Calculated properties

4H-SiC (P6₃mc), defect pair of an interstitial hydrogen atom and a vanadium-for-silicon substitution, 4H polytype, charge +1, spin 1/2, on the quasi-cubic site of Si, about C1 symmetry, nucleus: Si with 4 C at 1.85 to 1.95 Å and 1 V at 2.58 Å, 2.58 Å from the atom with the most spin | r2SCAN on HSE06 geometries | N↑ − N↓ in the atom's Voronoi cell: 0.010 electrons
hydrogen-passivated Si(100)-2×1 surface with a single H on every dimer atom, N atom (in C8H18N2Ni; bonded to 2 C and Ni; one of 2 alike) of the adsorbed product of the step Si-H* + Ni(iPr-amd)2 → Si-Ni(iPr-amd)* + HiPr-amd (iPr-amd = N,N'-diisopropylacetamidinato), surface coverage 0.85 nm⁻² | r2SCAN ΔSCF on r2SCAN+rVV10 geometries (remark: its lab check passed, but had no case like this; the product may have lower forms) | EB(N 1s) (adsorbate-free surface E_vac = 0, calibrated to one experimental line): 402.44 eV
amorphous oxide of In and Ga in the atomic ratio 1:5, O atom (bonded to 3 Ga; 2.98 Å from the defect) at an O vacancy holding one H (charge +1; as H on metal; the missing O was bonded to 3 Ga; nearest metals Ga at 1.8 Å, Ga at 2.0 Å, Ga at 2.1 Å, Ga at 3.1 Å and Ga at 3.6 Å) | DFT-r2SCAN (remark: such values missed their lab check; a learned potential made the glass) | C_Q(¹⁷O): 5.36 MHz | η (EFG): 0.27
V_O defect in amorphous In-Ga-Zn oxide, In/Ga/Zn = 5/1/3, sample average | DD-PBE0 (remark: a learned potential made the glass; not checked against measurements; some of its traps are shallow in r2SCAN, and may ionise in a larger cell) | energy separation EC − ET for the +2/0 transition between the lowest-energy sites of the two charge states: -0.19 eV
bare (001) surface of monoclinic HfO₂, surface O atom (bonded to Hf, and to Cl of the adsorbate; 0.6 Å above the adsorbate-free surface's top heavy atom) beside reacted ClF3 (split into ClF (on O) and 2 × F (on Hf)), surface coverage 0.95 nm⁻² | r2SCAN on r2SCAN+rVV10 geometries (remark: the surface is metastable, as it has a lower form; other products may be lower) | ground-state Bader charge of O: -0.88 e | final-state partial charge on O from Bader analysis, including the charge of the core hole: -0.55 e
cleavage of fluorine from surface-bound AlF₂I, with AlFI and F both staying adsorbed, on NiAl(100) terminated by aluminum | optB88-vdW//rev-vdW-DF2 (remark: the same calculation in rev-vdW-DF2 missed its lab check) | forward activation barrier from the adsorbed reactant: 0.51 eV | saddle-point energy with respect to the gaseous reactant: -2.47 eV
amorphous In-Ga-Zn-O (In:Ga:Zn = 3:1:1), O atom (bonded to 1 In, 1 Ga and 2 Zn; 2.71 Å from the defect) at interstitial H (charge +1; as a hydroxyl; nearest metals Zn at 2.2 Å, In at 2.4 Å, In at 2.6 Å, Ga at 2.6 Å and In at 2.9 Å) | DFT-r2SCAN (remark: not checked against measurements; a learned potential made the glass; without the cell's charged background, about 0.2 eV higher per unit of positive charge; with the core hole its sign may differ) | initial-state contribution to the O 1s binding energy shift from the average over O atoms in the defect-free film: 0.36 eV | O 1s BE shift (initial state only, same atom, defective minus pristine): 0.23 eV
alpha-Al₂O₃ (R-3c), zinc–carbon complex (Zn_Al–C_O), lowest-energy configuration for each charge state | DD-r2SCAN (remark: not checked against measurements) | relaxation volume for q = +2, EF at the VBM: 10.6 Å³ | ΔV_rel (q = +2, EF = EC): 26.7 Å³
diamond-cubic Ge (Fd-3m), Au on Ge's site, at the measured lattice, charge 0, spin 1/2, about Cs symmetry, nucleus: Ge with 4 Ge at 2.43 to 2.46 Å, 4.73 Å from the atom with the most spin, mean of 2 alike | PBEsol on HSE06 geometries (remark: sensitive to the k-mesh) | N↑ − N↓ in the atom's Voronoi cell: 0.015 electrons
H loss from SiH₄* to give SiH₃* and H* on the Si-terminated (111) facet of NiSi₂ already carrying 13.0 Ni adatoms per nm², lateral cell area: 1.15 nm² | RPBE//rev-vdW-DF2 | forward activation barrier from the adsorbed reactant: 0.12 eV | Ea of the reverse step, with the products adsorbed apart as the reference: 0.43 eV | saddle-point energy with respect to the gaseous reactant: -0.85 eV
distorted form of the adsorbate-free c-TaN(100) surface, I atom (bonded to 2 Ta of the surface) of reacted HI (split into I (on Ta) and H (on Ta)), surface coverage 0.65 nm⁻² | RPBE ΔSCF on r2SCAN+rVV10 geometries (remark: its lab check passed, but had no case like this; the thin slab distorts; the surface is metastable, as it has a lower form; the slab is probably too thin, so it may be 0.4 eV off; other products may be lower) | EB(I 3d5/2) (EF = 0, calibrated to one experimental line): 619.88 eV
reaction HF* + O* → OH* + F* on Al/Cu-terminated θ-CuAl2(101) | harmonic transition-state theory on r2SCAN+rVV10//rev-vdW-DF2 (remark: the same calculation in rev-vdW-DF2 missed its lab check on barriers) | log10 of the forward rate constant in s⁻¹ at 200 °C, per site at unit coverages: 12.8 | log10 of the forward rate constant in s⁻¹ at 300 °C, per site at unit coverages: 12.5 | log10 of the forward rate constant in s⁻¹ at 400 °C, per site at unit coverages: 12.4 | common logarithm of the rate constant of the back reaction in s⁻¹ per site, at 300 °C and unit coverages: 3.7
SiHMe3 adsorbed on hydroxylated wurtzite ZnO(10-10), with 3.0 terminal OH, 3.0 bridging OH and 3.0 H2O per nm², molecular adsorption, coverage 0.75 nm⁻² | HSE06-D3//r2SCAN+rVV10 (remark: not checked against measurements) | adsorbate binding energy Eb (more negative = stronger binding): -0.54 eV
amorphous oxide of Ga and Zn in the atomic ratio 1:1, Zn atom (bonded to 4 O at 1.91 to 2.15 Å), defect-free, melt-quenched sample 3 | HSE06 on r2SCAN geometries (remark: such values missed their lab check; a learned potential made the glass) | QCC C_Q for Zn-67: 27.3 MHz
m-ZrO₂, carbon-for-oxygen substitution, O site, CN = 3 (Zr), d_avg = 2.09 Å, M = 1 μB (q = +1), 0 μB (q = 0), metastable at q = 0 | DFT-r2SCAN (remark: one charge is never the lowest (negative U); such barriers missed their lab check, and real ones can be far lower) | classical thermal barrier for electron capture from the 1D configuration-coordinate model, starting charge state +1: 0.07 eV | Marcus electron-capture barrier, q = +1: 0.05 eV
rock salt-type AlN:Mg,Zr (25% Mg, 25% Zr, relative to all cations), zero stress, one Al₂₄Mg₁₂Zr₁₂N₄₈ special quasirandom structure (SQS) | DFT-PBEsol (remark: the same calculation in r2SCAN+rVV10 missed its lab check) | energy relative to the wurtzite phase: -138.3 meV per formula unit
an N vacancy near the interface of SiO2 on the polar faces of Al0.25Ga0.75N, 0.7 Å into the Al0.25Ga0.75N from interface 2, the N face, (000-1), of Al0.25Ga0.75N against SiO2, at a site bonded to 1 Al + 2 Ga + 1 Si | HISS (remark: one site in one model; the defect moves or rebonds away from this site; the same calculation in HSE06 missed its lab check) | ε(+1/0) − E_VBM, Al₀.₂₅Ga₀.₇₅N: 4.11 eV | ε(0/-1) − E_VBM, Al₀.₂₅Ga₀.₇₅N: 4.42 eV
oxidative addition reaction Ru(C₆H₆) + GeH₄ → RuH(C₆H₆)(GeH₃) in the gas phase | PW6B95-D3(BJ) on a saddle from the learned potential OrbMol-v2 (remark: not checked against measurements; DFT didn't confirm this saddle) | Eel(TS) − ΣE_el(isolated reactants) for the singlet path: 27.0 kJ/mol
MgO (Fm-3m), scandium–boron complex (Sc_Mg–B_Mg), charge -1, spin 1/2, about Cs symmetry, nucleus: Sc with 6 O at 2.05 to 2.41 Å and 1 B at 2.38 Å, part of the defect, 2.38 Å from the atom with the most spin | DD-PBE0 on HSE06 geometries (remark: not checked against measurements) | scandium-45 quadrupole coupling constant (QCC): -16.3 MHz
wurtzite GaN (P63mc), In on Ga's site next to Mn on Ga's site, charge -1, spin 5/2, about Cs symmetry, nucleus: Ga with 4 N at 1.90 to 1.97 Å, 3.17 Å from the atom with the most spin | r2SCAN on HSE06 geometries | ⁶⁹Ga quadrupolar coupling constant CQ: -12.8 MHz | N↑ − N↓ in the atom's Voronoi cell: 0.008 electrons
H-covered GaP(001)-2×2, reaction Zn(C2H5)2(g) + H* → ZnC2H5* + C2H6(g) (exchange with a surface group; the molecule's C atom bonds to the surface group's H atom, and the rest of the molecule stays on the surface) at a surface P atom, one H on each dimer, 1.18 nm² cell | transition-state theory on RPBE//r2SCAN+rVV10 (remark: not checked against measurements) | decadic logarithm of the rate of passage over the barrier (s⁻¹ per empty site) starting from gas at 1 Torr and 400 °C: -7.0 | decadic logarithm of the rate of passage over the barrier (s⁻¹ per empty site) starting from gas at 1 Torr and 550 °C: -5.3 | decadic logarithm of the rate of passage over the barrier (s⁻¹ per empty site) starting from gas at 1 Torr and 700 °C: -4.1
HCl-mediated Sc–N bond scission in the ScN model cluster ScCl₂(H₂O)-NHSc(OH)₂(H₂O) in water, 3 additional explicit water molecules, 1 M preassociated etchant, incoming ligand binds to the metal first | r2SCAN-D4/SMD//B3LYP-D4 (remark: this method missed its lab check; the change with temperature is unreliable; the metal has fewer neighbors than in many solids, so may react far more easily than its film; the metal may hold too few waters; ωB97M-V's barriers on metals are below measured ones; forms with a further bridge, which can be much lower, were left out) | log10(k_Eyring/s⁻¹) per bond at 80 °C with 1 mol/L pre-associated etchant: 4.8
the reaction H2O2* + O* → OOH* + OH* on Mo(110) precovered with 10.7 O per nm², 1.12 nm² cell | RPBE//rev-vdW-DF2 (remark: the layer has a lower arrangement that the search missed; the layer rearranges into a higher form than its reference, and a lower one may exist; only an estimate, as no saddle converged; the clean surface's value is doubtful) | transition-state destabilization relative to the clean surface, both energies referenced to the gas (positive = less stable): 1.21 eV
the reaction CH3NH2* → CH3* + NH2* on Pt(111) | harmonic transition-state theory on rev-vdW-DF2 (remark: this method missed its lab check on barriers) | log10 of the rate constant of the forward reaction in s⁻¹ at 200 °C: -9.7 | log10 of the rate constant of the forward reaction in s⁻¹ at 300 °C: -5.8 | log10 of the rate constant of the forward reaction in s⁻¹ at 400 °C: -3.0 | common logarithm of the rate constant of the back reaction in s⁻¹ per site, at 300 °C and unit coverages: -3.2 | log10 of the reaction probability per gas-surface collision at 300 °C: -10.7
Si-Br acid hydrolysis of Si(SiH₃)₃-Br with H₃O⁺ (halogen-etched Si cluster model, aqueous), no further explicit solvent waters, etchant at 1 M, direct pathway, no adduct | ωB97M-V/C-PCM//B3LYP-D4 (remark: this method missed its lab check; with so few waters the separated reactants lie too high, so the etchant seems too reactive) | relative Gibbs energy of the pre-reactive complex (25 °C, separated reactants as zero): 37.6 kJ/mol | free-energy barrier from the separated reactants for Si–O bond formation and Si–Br bond cleavage with hydrogen transfer at 25 °C: 187.9 kJ/mol | ΔG of the product complex vs. separated reactants (25 °C): 49.0 kJ/mol
α-cristobalite SiO₂(101) with a single-silanol density of 4.9 nm⁻², band of the bend of OH bonded to La and Si (the 2nd highest in wavenumber of 3 such; one mode per cell) at the reacting site before the step La-O-H* + Hf(NMe2)4 → La-O-Hf(NMe2)3* + HNMe2 (earlier: LaCp3 binds at O-H and loses Cp as CpH, then H2O replaces the grafted group's Cp with OH, releasing CpH (twice)), A_cell = 1.6 nm² | rev-vdW-DF2 (remark: such values missed their lab check in r2SCAN+rVV10; other bonds also changed, which the equation doesn't show) | harmonic frequency: 957 1/cm
P42/nmc tetragonal ZrO₂, Sc on 12.5% of cation sites, compensating O vacancies on 3.12% of O sites, on a (111) polar-phase template at 0% epitaxial strain, in its own energetically favored orientation, one Zr₂₈Sc₄O₆₂ quasirandom configuration | DFT-r2SCAN (remark: not checked against measurements) | computed VBM–CBM gap (counting any defect levels): 4.50 eV
Ru at the Σ5 symmetric tilt GB in bcc W with boundary plane (310) and tilt axis [001], substitutional at W site, 1.26 solute atoms/nm² | LAK + Landauer transport (remark: the same calculation in r2SCAN missed its lab check on pure metals' clean boundaries; may not be converged) | RA_doped − RA_clean: 0.010 fΩ m² | area-normalized resistance: 1.30 fΩ m² | electron reflection coefficient R (mean): 49.9 % | area-normalized Landauer conductance: 0.3838 ×10¹⁵ S/m²
glassy In₂O₃, O atom (bonded to 3 In; 3.95 Å from the defect) at interstitial H (charge -1; as H on metal; nearest metals In at 1.9 Å, In at 2.0 Å, In at 2.8 Å, In at 3.0 Å and In at 3.3 Å) | DFT-r2SCAN (remark: such values missed their lab check; a learned potential made the glass; usually not the lowest form at this charge) | C_Q(¹⁷O): 4.45 MHz | η (EFG): 0.78
the reactant complex of the gas-phase ligand exchange SiBr2(CH3)2 + Al(CH3)3 → SiBr(CH3)3 + Al(CH3)2Br, singlet | ωB97X-D3(BJ) | aluminum–bromine distance for the bond that the reaction forms: 2.74 angstrom | Mayer bond order (MBO) of the Al–Br bond created during the reaction: 0.28
fluorinated bixbyite Y2O3(111), with 3.1 F per nm², ligand transfer F* + Si(CH3)4 → CH3* + SiF(CH3)3, which hands CH3 to a top Y atom (originally bonded to 3 O and 3 F), 1.94 nm² cell | HSE06-D3(BJ)//r2SCAN+rVV10 (remark: not checked against measurements; the reagent may bind far more strongly at the surface's O) | reactant adsorption energy before reaction (negative means binding): -0.59 eV
reaction Zr(CH3CH(CH2)CH3)Cl3* → Zr(CH3C(CH2)CH3)Cl3* + H* on Al-terminated D023-ZrAl3(110) | rev-vdW-DF2 (remark: the barrier may be too low, as DFT didn't follow the whole path) | d(C–H) at the transition state for the bond being cleaved: 1.50 angstrom | imaginary frequency of the transition state (magnitude, rigid slab): 563 1/cm | Bader charge on the adsorbate in the transition state (net): -1.27 e | ZPE correction to Ea,fwd: -0.13 eV